Computed values

When an O atom (bonded to 2 Ga and 1 Zn; 3.42 Å from the defect) at interstitial H (charge -1; as a hydroxyl; nearest metals Ga at 2.5 Å, Ga at 2.7 Å, In at 2.7 Å, Zn at 2.7 Å and Ga at 2.8 Å) in non-crystalline InGaZnO₄ is calculated with HSE06 on r2SCAN geometries (remark: such values missed their lab check; a learned potential made the glass; it may ionize in a larger cell; metals trap two of the electrons, and in HSE06 such forms are almost never as stable as charge +1; includes a lasting rearrangement of the glass), the quadrupole coupling C_Q of ¹⁷O is 5.99 MHz. We ran DFT-r2SCAN on an O atom (bonded to 3 In at 2.05 to 2.21 Å) in In-Ga-Zn oxide (amorphous, 2:3:1 metal atomic ratio) (quenched sample no. 1, free of defects) (remark: such values missed their lab check; a learned potential made the glass) and found that its quadrupole coupling C_Q of ¹⁷O is 5.44 MHz and its field-gradient asymmetry η is 0.70. When an O atom (bonded to 1 In and 3 Zn; 2.91 Å from the defect) at an O vacancy (charge 0; the missing O was bonded to 1 In, 1 Ga and 1 Zn; nearest metals Ga at 1.4 Å, Zn at 1.5 Å, In at 2.8 Å, Ga at 3.3 Å and Zn at 3.5 Å) in In-Ga-Zn oxide (amorphous, 1:1:4 metal atomic ratio) is calculated with LAK on r2SCAN geometries (remark: such values missed their lab check; a learned potential made the glass), the quadrupole coupling C_Q of ¹⁷O is -3.15 MHz. We ran HSE06 on r2SCAN geometries on an O atom (bonded to 3 Ga at 1.84 to 1.92 Å) (the 3rd highest in coupling of 3 such) in non-crystalline Ga₂O₃ (quenched sample no. 4, free of defects) (remark: such values missed their lab check; a learned potential made the glass) and found that its quadrupole coupling C_Q of ¹⁷O is 3.89 MHz. When an O atom (bonded to 1 In, 1 Ga and 2 Zn; 3.98 Å from the defect) at interstitial H (charge -1; as a hydroxyl; nearest metals Zn at 2.4 Å, Ga at 2.5 Å, In at 2.6 Å, In at 2.7 Å and In at 2.8 Å) in amorphous In-Ga-Zn oxide (In:Ga:Zn = 5:1:3) is calculated with HSE06 on r2SCAN geometries (remark: such values missed their lab check; a learned potential made the glass; metals trap two of the electrons, and in HSE06 such forms are almost never as stable as charge +1), the quadrupole coupling C_Q of ¹⁷O is 3.46 MHz. When an O atom (bonded to 2 In and 1 Ga; 3.48 Å from the defect) at an O vacancy (charge +2; the missing O was bonded to 2 In and 2 Zn; nearest metals Zn at 2.5 Å, Zn at 2.5 Å, In at 2.5 Å, In at 3.0 Å and Zn at 3.1 Å) in amorphous In-Ga-Zn oxide (In:Ga:Zn = 2:1:3) is calculated with LAK on r2SCAN geometries (remark: such values missed their lab check; a learned potential made the glass), the quadrupole coupling C_Q of ¹⁷O is 4.87 MHz. When an O atom (bonded to 2 In and 2 Zn; 3.05 Å from the defect) at interstitial H (charge -1; as H on metal; nearest metals Zn at 1.7 Å, In at 1.9 Å, Zn at 2.3 Å, In at 2.7 Å and In at 3.3 Å) in In-Ga-Zn oxide (amorphous, 3:1:1 metal atomic ratio) is calculated with LAK on r2SCAN geometries (remark: such values missed their lab check; a learned potential made the glass; usually not the lowest form at this charge; includes a lasting rearrangement of the glass), the quadrupole coupling C_Q of ¹⁷O is 3.02 MHz. We ran DFT-r2SCAN on an O atom (bonded to 3 Zn; 3.16 Å from the defect) at an O vacancy (charge +2; the missing O was bonded to 2 In and 2 Zn; nearest metals In at 2.4 Å, Zn at 2.7 Å, In at 2.8 Å, Zn at 3.2 Å and In at 3.6 Å) in In-Ga-Zn oxide (amorphous, 2:1:2 metal atomic ratio) (remark: such values missed their lab check; a learned potential made the glass; includes a lasting rearrangement of the glass) and found that its quadrupole coupling C_Q of ¹⁷O is 5.09 MHz and its field-gradient asymmetry η is 0.60.